We ran MACE-MPA-0 (machine-learned potential) on LiFeSe2 (space group I-42d) (remark: not the ground state) and found that its min. optical phonon freq. at Γ (imag. as negative) is 45.67 cm^-1.
We ran HSE06 hybrid DFT on tetragonal AlS (space group I4/mmm, No. 139) and found that its theoretical density is 2.846 g/cc, its avg. NN distance rNN is 2.332 Å, its a-axis length is 3.628 Å, its cell length c is 10.47 Å and its average Al-site bond length (6 nearest neighbors) is 2.542 Å.
When rhombohedral Mg2AlBiO6 (space group R3, No. 146) is calculated with SCAN+rVV10, the calculated Eg is 2.00 eV.
When BaSrZr2As4O16 (space group C2/m) is calculated with r2SCAN meta-GGA, the volume per atom is 15.5 Å³ per atom.
We ran PET-MAD-S 1.6 (machine-learned potential) on orthorhombic Sr3Cd2Sn2 (space group Immm, No. 71) and found that its enthalpy of formation is -0.61 eV/atom.
We ran PBEsol+DMFT on CrAg3Te4 (space group P-42m) and found that its long-time d-shell moment in the paramagnet (maximum over sites) is 2.384 μB and its highest instantaneous on-site magnetic moment of the d electrons is 3.013 μB.
When rhombohedral SnPb3O6 (space group R3, No. 146) is calculated with optPBE-vdW, the harmonic mean of the directional hole effective masses is 1.265 m₀, the polycrystalline shear modulus in the Voigt-Reuss-Hill approximation is 23.48 GPa, the isotropic Young's modulus in the Voigt–Reuss–Hill (VRH) scheme is 60.67 GPa, the single-crystal elastic constant C11 is 141.0 GPa and the single-crystal elastic constant C12 is 70.99 GPa.
When rhombohedral ordered Sr0.5Ca0.5S0.5Se0.5 (space group R3m, No. 160) is calculated with GGA-PBEsol, the a-axis length is 4.187 Å, the cell length c is 20.55 Å, the theoretical density is 3.813 g/cc and the avg. NN distance rNN is 2.920 Å.
We ran TASK on trigonal Al6AsN5 (space group P31m, No. 157) (remark: doubtful) and found that its harmonic mean of the directional hole effective masses is 1.740 m₀.
We ran HSE06 hybrid DFT on orthorhombic Ba3Sn2O7 (space group Cmmm, No. 65) ((100) biaxial strain, ε = -0.8%) and found that its calculated direct band gap is 3.665 eV.
We ran rev-vdW-DF2 on orthorhombic MnFe3PdNi3 (space group Imm2, No. 44) and found that its net magnetic moment μ is 1.58 μB/atom.
When CO2 (space group P42/mnm) (at 0.5 GPa) is calculated with r²SCAN+D3(BJ), the min. optical phonon freq. at Γ (imag. as negative) is 111.2 cm^-1.
We ran GGA-PBEsol on hexagonal YAuO2 (space group P63/mmc, No. 194) and found that its min. optical phonon freq. at Γ (imag. as negative) is 23.71 cm^-1, its orientationally averaged electronic relative permittivity εr,∞ is 5.696, its n_avg (long-wavelength limit, mean over directions) is 2.387 and its linear birefringence (e-ray index minus o-ray index) is -0.137.
When monoclinic Ca2ScAgS4 (space group P2/m, No. 10) (uniaxial [100] strain of +1.2%) is calculated with HSE06 hybrid DFT, the calculated Eg is 1.59 eV.
When cubic Cs2KRhCl6 (space group Fm-3m, No. 225) is calculated with AM05, the harmonic mean of the directional hole effective masses is 3.882 m₀.
We ran HSE06 hybrid DFT on PbLa2O4 (space group Fd-3m) and found that its theoretical density is 6.637 g/cc, its avg. NN distance rNN is 2.444 Å, its a-axis length is 10.32 Å and its average Pb-site bond length (4 nearest neighbors) is 2.502 Å.
When orthorhombic Nb11Ru (space group Immm, No. 71) is calculated with PET-OMAD-S (machine-learned potential), the enthalpy of formation is -0.07 eV/atom.
We ran vdW-DF-C09 on NaScSn2O6 (space group R3) and found that its enthalpy of formation is -2.27 eV/atom.
When trigonal In4Al2NAs5 (space group P3m1, No. 156) ((0001) biaxial strain, ε = -3%) is calculated with GGA-PBEsol, the energy relative to the unstrained structure is 18.12 meV per atom and the mean in-plane stress (negative in compression) is -4.014 GPa.
When orthorhombic Ni5Cu3 (space group Cmmm, No. 65) is calculated with EAM (force field), the volume per atom is 11.2 Å³ per atom.
When orthorhombic Al4ZrGeS10 (space group Amm2, No. 38) is calculated with r2SCAN meta-GGA, the harmonic mean of the directional hole effective masses is 0.561 m₀.
When tetragonal NaTaF6 (space group P42/mcm, No. 132) is calculated with GGA-PBEsol (remark: doubtful), the electron effective mass is 6.36 m₀.
When monoclinic In2ZnSiO4 (space group C2/m, No. 12) ((001) biaxial strain, ε = +3%) is calculated with r2SCAN meta-GGA, the largest In–ligand distance in the first coordination shell is 2.397 Å and the out-of-plane strain normal to (001) is -1.705 %.
We ran PET-OMat-S (machine-learned potential) on orthorhombic MnB4 (space group Pnnm, No. 58) (uniaxial [100] strain of +1.5%) and found that its energy relative to the unstrained structure is 2.142 meV per atom and its uniaxial normal stress (compression negative) is 6.425 GPa.